According to DD-r2SCANH with spin-orbit coupling, BaCaZr₂O₆ (#44) has a calculated band gap of 6.20 eV.